Calculated properties

* 2H-WSe2 [P63/mmc], N on Se's site, 2H polytype, at the measured lattice, charge 0, C3v symmetry: RPBE average N–W bond length over 3 bonds to the defect N 2.018 angstrom